## LiPtInSn (No. 216)
r²SCAN+rVV10 results
mean atomic volume: 18 Å³ per atom